First-principles data

crystal	case	theory	remark	result
hydroxylated (101) face of α-cristobalite (SiO2) bearing 4.9 Q³ silanols per nm²	etch step (*O)3Hf(OH) + HF(g) + H2O(g) → (*O)3HfF + H2O(g) + H2O(g) (HF replacing OH, with H2O as the proton's relay; Hf in place of the reacting Si atom), 1.63 nm² cell	r2SCAN+rVV10	a lower adsorbed state, with the proton already passed, may exist	zero-point energy correction to the co-adsorption energy of the two reactant molecules 0.22 eV
AlN (10-10) surface, NH2:Al = 1:1 and H:N = 1:1 in the top layer, NH2 on Al and H on N	reaction N-AlMe(OiPr)* + NH3 + NH3 → N-Al(NH2)(OiPr)* + CH4 + NH3 (co-reactant's ligand exchange; following N-H* + AlMe2(OiPr) → N-AlMe(OiPr)* + CH4; the grafted Al is bonded to one N and one NH2 of the surface), 0.93 nm² cell	r2SCAN+rVV10	-	zero-point correction to the co-adsorption energy of both molecules before reaction 0.16 eV; zero-point vibrational energy (ZPVE) correction to the reaction energy between separated reactants and separated products -0.02 eV
dimer-reconstructed Si(100)-(2×1) surface with each dimer atom capped by one H	etch step (*Si)2(*SiH)SiF + HF(g) + NH3(g) → (*Si)2SiF2 + *SiH2 + NH3(g) (HF breaking the Si-Si dimer bond, with NH3 as the proton's relay), 1.18 nm² cell	r2SCAN+rVV10	-	zero-point correction to the co-adsorption energy of both molecules before reaction 0.16 eV; zero-point vibrational energy correction to the overall reaction energy, separated reactants to separated products 0.03 eV
4H-SiC(0001) slab whose top-layer Si atoms are each capped with a single H	etch step (*C)3SiF + HF(g) + H2O(g) → (*C)2SiF2 + *CH + H2O(g) (HF breaking the Si-C back bond, with H2O as the proton's relay), 0.98 nm² cell	r2SCAN+rVV10	on the hexagonally stacked one of this polytype's two terraces	zero-point energy correction to the co-adsorption energy of the two reactant molecules 0.15 eV; zero-point contribution to ΔE_rxn from separated reactants to separated products 0.12 eV